Simulation summary

r2SCAN run on monoclinic CsGeBr2Cl (Cm) finished: volume = 35.0 Å³/atom
LDA run on cubic intermetallic Mg3Cd(111) surface (Pm-3m), 12.5 Å film finished: mean distance to the nearest neighbour = 3.055 Å, distance between the film's outermost nuclei = 10.21 Å, shortest distance between two atoms = 3.039 Å